hybrid DFT (HSE06) run on Ba3NiO4 (space group R-3c, no. 167), +2% uniaxial strain along [0001] finished: largest spin moment on one atom = 1.484 μB
DFT (r2SCAN) run on BaScRhO6 (space group P-31c, no. 163), -2% biaxial strain in the (0001) plane finished: largest spin moment on one atom = 1.031 μB, energy relative to the unstrained cell = 6.884 meV/atom, mean in-plane stress, positive in tension = -3.379 GPa